Calculated properties

HSE predicts that the Al-vacancy pair (AlHf–VO) in ordered Hf0.5Zr0.5O2 (space group No. 7) (modeled as an ordered alloy) has a transition level above valence band (+2/+1) of 0.52 eV, a transition level below conduction band (+2/+1) of 5.06 eV, a transition level above valence band (+1/0) of 4.16 eV, a transition level below conduction band (+1/0) of 1.42 eV, a transition level above valence band (0/-1) of 4.30 eV and a transition level below conduction band (0/-1) of 1.28 eV. HSE gives a Fe substitutional on Nb (FeNb) in Sr2GaNbO6 (space group No. 87) (remark: further charges may be stable) a transition level above valence band (-2/-3) of 4.27 eV and a transition level below conduction band (-2/-3) of 0.69 eV.